DFT results

compound; symmetry; theory; remark; mixing enthalpy with respect to Pm-3m CsTiCl3 and Pm-3m CsTiI3 [meV per atom]
CsTiI2Cl; P4/mmm; PBEsol; doubtful: the cell and its end members may not have kept one structure; 5.579